In14Ir7Zr9 [Fm-3m, cubic] by DFT-r2SCAN (remark: metallic, and in good metals electrons carry most of the heat) => B/G ratio 2.21, longitudinal acoustic velocity 4.32 km s⁻¹, transverse acoustic velocity 2.30 km s⁻¹, mean sound velocity vm 2.57 km s⁻¹, characteristic Debye temperature Θ 277 K, minimum lattice thermal conductivity κ_min 0.65 W m⁻¹ K⁻¹
Mn3FeSi4 [R3] by DFT-r2SCAN (remark: metallic, and in good metals electrons carry most of the heat) => B/G ratio 1.70, longitudinal acoustic velocity 7.56 km s⁻¹, transverse acoustic velocity 4.35 km s⁻¹, mean sound velocity vm 4.83 km s⁻¹, characteristic Debye temperature Θ 635 K, minimum lattice thermal conductivity κ_min 1.8 W m⁻¹ K⁻¹
ordered Mg0.25Cd0.75O [P-43m, cubic] by DFT-r2SCAN => B/G ratio 4.99, longitudinal acoustic velocity 4.90 km s⁻¹, transverse acoustic velocity 1.95 km s⁻¹, mean sound velocity vm 2.21 km s⁻¹, characteristic Debye temperature Θ 266 K, minimum lattice thermal conductivity κ_min 0.80 W m⁻¹ K⁻¹
Ga2Pd6B [Fm-3m, cubic] by DFT-r2SCAN (remark: metallic, and in good metals electrons carry most of the heat) => B/G ratio 5.13, longitudinal acoustic velocity 4.58 km s⁻¹, transverse acoustic velocity 1.80 km s⁻¹, mean sound velocity vm 2.04 km s⁻¹, characteristic Debye temperature Θ 251 K, minimum lattice thermal conductivity κ_min 0.78 W m⁻¹ K⁻¹